Computed values

MgNiP<sub>2</sub>O<sub>7</sub> in P-1; r²SCAN+U; average Bader volume per Mg atom: 4.8 Å³; average Bader volume per Ni atom: 10.1 Å³; average Bader volume per P atom: 2.7 Å³; average Bader volume per O atom: 14.1 Å³
SrCe2S4 in I-42d; r2SCAN; average Bader volume per Sr atom: 17.6 Å³; average Bader volume per Ce atom: 20.0 Å³; average Bader volume per S atom: 27.5 Å³
LuCo5P3 in Pnma; r2SCAN; average Bader volume per Lu atom: 12.5 Å³; average Bader volume per Co atom: 10.4 Å³; average Bader volume per P atom: 13.9 Å³
VMo<sub>2</sub>Cr<sub>3</sub> in Cmmm; r2SCAN; average Bader volume per V atom: 11.1 Å³; average Bader volume per Mo atom: 16.3 Å³; average Bader volume per Cr atom: 12.2 Å³
Ac(SH)S in P2<sub>1</sub>/c; r²SCAN+rVV10; average Bader volume per Ac atom: 25.5 Å³; average Bader volume per H atom: 7.7 Å³; average Bader volume per S atom: 33.3 Å³
Sc<sub>3</sub>AgGa<sub>5</sub> in P-62m; r2SCAN; average Bader volume per Sc atom: 12.1 Å³; average Bader volume per Ag atom: 21.5 Å³; average Bader volume per Ga atom: 20.4 Å³
La2Ni3IrGa4 in P-4m2; r2SCAN; average Bader volume per La atom: 20.9 Å³; average Bader volume per Ni atom: 16.1 Å³; average Bader volume per Ir atom: 22.7 Å³; average Bader volume per Ga atom: 15.9 Å³
Pd<sub>7</sub>AlGe<sub>2</sub> in I4/mmm; r2SCAN; average Bader volume per Pd atom: 17.5 Å³; average Bader volume per Al atom: 7.7 Å³; average Bader volume per Ge atom: 12.8 Å³
Mg<sub>13</sub>Ag<sub>3</sub> in P-6m2; r2SCAN; average Bader volume per Mg atom: 10.2 Å³; average Bader volume per Ag atom: 55.4 Å³
Cu<sub>4</sub>GeP<sub>10</sub> in R3m; r2SCAN; average Bader volume per Cu atom: 15.6 Å³; average Bader volume per Ge atom: 21.8 Å³; average Bader volume per P atom: 18.6 Å³
Pd6Cu3In in P21/m; r2SCAN; average Bader volume per Pd atom: 16.0 Å³; average Bader volume per Cu atom: 11.2 Å³; average Bader volume per In atom: 14.5 Å³
CsLiSnSe<sub>2</sub> in C2/m; r²SCAN+rVV10; average Bader volume per Cs atom: 39.7 Å³; average Bader volume per Li atom: 3.6 Å³; average Bader volume per Sn atom: 34.3 Å³; average Bader volume per Se atom: 41.8 Å³